DFT results

Formula & Space group & System & Method & Strain energy [meV/atom] & Uniaxial stress σ (positive in tension) [GPa] \\
\hline
Bi₂SnSe₂S & Imm2 & -0.5% strain applied along the [010] axis & PET-OMat-S (machine-learned potential) & 0.277 & -0.660 \\